DFT results

With r2SCAN meta-GGA, we obtain for tetragonal Ge3 Ni4 Sc2 Zn1 in P-4m2, tetragonal a net moment of 0.00 μB/atom.
Calculations on monoclinic Cr2 O8 Sn1 Tl1 in C2/m, monoclinic with r2SCAN+U yield a net moment of 0.08 μB/atom.